[r2SCAN] orthorhombic BaCu5P3 in Cmcm, no. 63: N(EF) = 0.36 per eV per atom